First-principles data

Calculations on bismuth iridium oxide (Bi3IrO7) (space group Cmcm) with DFT (r2SCAN) (remark: the magnetic order is undecided) yield a maximum local moment m$_{max}$ of 0.29 Bohr magnetons, a magnetic polarization J of 0.06 T, a magnitude of the spin polarization at the Fermi level of 14 % and a magnetic energy difference ΔE = E$_{other}$ − E$_{FM}$ (lowest-energy other order) of -1 meV per magnetic atom.